When CuNi₂Ca [#160] is calculated with DFT-r2SCAN, the Im ε_inter at ħω = 3 eV is 9.1 and the Im ε_inter at ħω = 5 eV is 4.0.
We ran DFT-r2SCAN on IrYLa₂Ca [#123] and found that its Im ε_inter at ħω = 3 eV is 7.7 and its Im ε_inter at ħω = 5 eV is 3.8.
When Y2PdAu8 [Immm] is calculated with DFT-r2SCAN, the Im ε_inter at ħω = 0.5 eV is 65, the Im ε_inter at ħω = 0.75 eV is 45, the Im ε_inter at ħω = 1 eV is 27, the Im ε_inter at ħω = 1.25 eV is 19, the Im ε_inter at ħω = 1.5 eV is 18 and the Im ε_inter at ħω = 2 eV is 17.
When YMgCu2 [Fm-3m] is calculated with DFT-r2SCAN, the Im ε_inter at ħω = 0.5 eV is 66, the Im ε_inter at ħω = 0.75 eV is 37, the Im ε_inter at ħω = 1 eV is 18, the Im ε_inter at ħω = 1.25 eV is 11, the Im ε_inter at ħω = 1.5 eV is 10 and the Im ε_inter at ħω = 2 eV is 5.4.
We ran DFT-r2SCAN on InIrRhTi [#216] and found that its Im ε_inter at ħω = 0.5 eV is 46, its Im ε_inter at ħω = 0.75 eV is 34, its Im ε_inter at ħω = 1 eV is 19, its Im ε_inter at ħω = 1.25 eV is 16, its Im ε_inter at ħω = 1.5 eV is 19 and its Im ε_inter at ħω = 2 eV is 21.
We ran r2SCAN+U on Ta₂CrSr₃O₉ [#164] and found that its Im ε_inter at ħω = 0.5 eV is 1.4, its Im ε_inter at ħω = 0.75 eV is 1.5, its Im ε_inter at ħω = 1 eV is 0.86, its Im ε_inter at ħω = 1.25 eV is 0.42, its Im ε_inter at ħω = 1.5 eV is 0.22 and its Im ε_inter at ħω = 2 eV is 0.08.
When ZnNi₄La₂Sb₃ [#115] is calculated with DFT-r2SCAN, the Im ε_inter at ħω = 0.5 eV is 71, the Im ε_inter at ħω = 0.75 eV is 29, the Im ε_inter at ħω = 1 eV is 23, the Im ε_inter at ħω = 1.25 eV is 17, the Im ε_inter at ħω = 1.5 eV is 14 and the Im ε_inter at ħω = 2 eV is 13.
We ran DFT-r2SCAN on Al₇Cu₂Hf₃ [#166] and found that its Im ε_inter at ħω = 0.5 eV is 60, its Im ε_inter at ħω = 0.75 eV is 44, its Im ε_inter at ħω = 1 eV is 41, its Im ε_inter at ħω = 1.25 eV is 43, its Im ε_inter at ħω = 1.5 eV is 34 and its Im ε_inter at ħω = 2 eV is 28.
When In₄PdRh₂ [#139] is calculated with DFT-r2SCAN, the Im ε_inter at ħω = 3 eV is 10 and the Im ε_inter at ħω = 5 eV is 8.9.
We ran DFT-r2SCAN on FeCoNiAl [F-43m] and found that its Im ε_inter at ħω = 3 eV is 12 and its Im ε_inter at ħω = 5 eV is 6.0.
We ran DFT-r2SCAN on Al₆RhSi₂ [#189] and found that its Im ε_inter at ħω = 0.5 eV is 35, its Im ε_inter at ħω = 0.75 eV is 44, its Im ε_inter at ħω = 1 eV is 28, its Im ε_inter at ħω = 1.25 eV is 26, its Im ε_inter at ħω = 1.5 eV is 33 and its Im ε_inter at ħω = 2 eV is 47.
We ran DFT-r2SCAN on Au₂PtMg₄ [#166] and found that its Im ε_inter at ħω = 0.5 eV is 43, its Im ε_inter at ħω = 0.75 eV is 33, its Im ε_inter at ħω = 1 eV is 29, its Im ε_inter at ħω = 1.25 eV is 33, its Im ε_inter at ħω = 1.5 eV is 38 and its Im ε_inter at ħω = 2 eV is 19.
When ScFeCo4 [F-43m] is calculated with DFT-r2SCAN, the Im ε_inter at ħω = 3 eV is 15 and the Im ε_inter at ħω = 5 eV is 7.2.
When Sn₂AuPtLa [#129] is calculated with DFT-r2SCAN, the Im ε_inter at ħω = 0.5 eV is 35, the Im ε_inter at ħω = 0.75 eV is 28, the Im ε_inter at ħω = 1 eV is 18, the Im ε_inter at ħω = 1.25 eV is 15, the Im ε_inter at ħω = 1.5 eV is 17 and the Im ε_inter at ħω = 2 eV is 17.
We ran DFT-r2SCAN on Ni₂MgP [#62] and found that its Im ε_inter at ħω = 0.5 eV is 45, its Im ε_inter at ħω = 0.75 eV is 33, its Im ε_inter at ħω = 1 eV is 26, its Im ε_inter at ħω = 1.25 eV is 27, its Im ε_inter at ħω = 1.5 eV is 21 and its Im ε_inter at ħω = 2 eV is 18.
When Ga₄CuIr₂Sr [#166] is calculated with DFT-r2SCAN, the Im ε_inter at ħω = 3 eV is 9.1 and the Im ε_inter at ħω = 5 eV is 6.3.
When AgRu₄Y₅ [#123] is calculated with DFT-r2SCAN, the Im ε_inter at ħω = 0.5 eV is 79, the Im ε_inter at ħω = 0.75 eV is 36, the Im ε_inter at ħω = 1 eV is 18, the Im ε_inter at ħω = 1.25 eV is 16, the Im ε_inter at ħω = 1.5 eV is 13 and the Im ε_inter at ħω = 2 eV is 12.
We ran DFT-r2SCAN on Cu₃Ni [#221] and found that its Im ε_inter at ħω = 3 eV is 9.5 and its Im ε_inter at ħω = 5 eV is 8.2.
We ran DFT-r2SCAN on GaIr₂La₂ [#15] and found that its Im ε_inter at ħω = 3 eV is 17 and its Im ε_inter at ħω = 5 eV is 8.7.
We ran DFT-r2SCAN on SnCu₃Ni₄ [#51] and found that its Im ε_inter at ħω = 3 eV is 9.8 and its Im ε_inter at ħω = 5 eV is 8.6.
When AlZn₄Ag₃Ba₂ [#115] is calculated with DFT-r2SCAN, the Im ε_inter at ħω = 3 eV is 5.7 and the Im ε_inter at ħω = 5 eV is 3.9.
When In₄Ag₃Cu₂ [#12] is calculated with DFT-r2SCAN, the Im ε_inter at ħω = 3 eV is 8.6 and the Im ε_inter at ħω = 5 eV is 3.1.
When Y2Pd [Pnma] is calculated with DFT-r2SCAN, the Im ε_inter at ħω = 3 eV is 8.6 and the Im ε_inter at ħω = 5 eV is 7.9.
When PdZrSc [#63] is calculated with DFT-r2SCAN, the Im ε_inter at ħω = 3 eV is 10 and the Im ε_inter at ħω = 5 eV is 8.9.
We ran DFT-r2SCAN on YRuPd2B [P4/mmm] and found that its Im ε_inter at ħω = 0.5 eV is 23, its Im ε_inter at ħω = 0.75 eV is 25, its Im ε_inter at ħω = 1 eV is 30, its Im ε_inter at ħω = 1.25 eV is 27, its Im ε_inter at ħω = 1.5 eV is 26 and its Im ε_inter at ħω = 2 eV is 24.
When Ca3Rh2Ge7 [Cmmm] is calculated with DFT-r2SCAN, the Im ε_inter at ħω = 3 eV is 12 and the Im ε_inter at ħω = 5 eV is 7.7.
We ran r2SCAN+rVV10 on La3P2Te [P-3m1] and found that its Im ε_inter at ħω = 0.5 eV is 6.9, its Im ε_inter at ħω = 0.75 eV is 20, its Im ε_inter at ħω = 1 eV is 4.8, its Im ε_inter at ħω = 1.25 eV is 2.1, its Im ε_inter at ħω = 1.5 eV is 1.1 and its Im ε_inter at ħω = 2 eV is 2.8.
We ran DFT-r2SCAN on Ga₄Mg₅ [#12] and found that its Im ε_inter at ħω = 3 eV is 13 and its Im ε_inter at ħω = 5 eV is 2.8.
When AlNi₂Dy₂ [#71] is calculated with DFT-r2SCAN, the Im ε_inter at ħω = 3 eV is 11 and the Im ε_inter at ħω = 5 eV is 5.8.
We ran DFT-r2SCAN on LaPtCu2Ga2 [Cmmm] and found that its Im ε_inter at ħω = 3 eV is 11 and its Im ε_inter at ħω = 5 eV is 9.2.
We ran DFT-r2SCAN on ScS [#194] and found that its Im ε_inter at ħω = 3 eV is 1.3 and its Im ε_inter at ħω = 5 eV is 5.5.
We ran DFT-r2SCAN on ZnTa₄Ge [#124] and found that its Im ε_inter at ħω = 3 eV is 17 and its Im ε_inter at ħω = 5 eV is 10.